{"compound": "amorphous SiO2 with a surface OH concentration of 4.1 × 10¹⁴ cm⁻²", "system": "etch step (*O)2Si(OH)2 + H2O(g) → (*O)Si(OH)3 + *OH (H2O breaking the Si-O back bond), at a site where one Si atom starts bonded to O at 1.60, O at 1.63, O at 1.64, O at 1.64 Å, 1.45 nm² cell", "method": "r2SCAN+rVV10", "remark": "this method missed its lab check on barriers; a higher saddle may lie on the way; one patch of a glass that a learned potential made; one site of one small amorphous model; the surface is metastable, as it has a lower form", "activation barrier (from the adsorbed state) [eV]": 1.28, "transition-state energy (relative to the separated reactants) [eV]": 0.65}
{"compound": "otherwise hydrogen-terminated Si(001) 2x1 surface with rebonded SB-type steps", "system": "reaction Si3H8(g) → Si2H5* + SiH3* (dissociative adsorption) at the two atoms of the upper terrace's last dimer (bare Si and bare Si), 4.73 nm² cell", "method": "HSE06-D3(BJ)//r2SCAN+rVV10", "remark": "r2SCAN+rVV10 missed its lab check on barriers", "activation barrier (from the adsorbed state) [eV]": 0.55, "transition-state energy (relative to the separated reactants) [eV]": -0.14, "reverse barrier [eV]": 2.71, "overall barrier (largest rise from any state to a later one) [eV]": 0.55}